Calculated properties

Ca2CrTaO6 (C2/m)
functional: PBEsol
volume: 11 Å³ per atom